At the HSE06 level, the point defect Zr_Y in cubic Y2O3 (Ia-3, cubic) (charge 0, spin 1/2, on the Y site with 6 O at a mean 2.28 Å, about C3 symmetry, nucleus: Y with 6 O at 2.24 to 2.34 Å, 3.81 Å from the atom with the most spin, mean of 3 alike) (remark: hardly checked against measurements for such a metal; the isotropic part lacks core polarization) shows a ⁸⁹Y isotropic hyperfine coupling constant of -1.20 MHz and an A_dip(⁸⁹Y) (A∥ = A_iso + 2A_dip) of -1.10 MHz.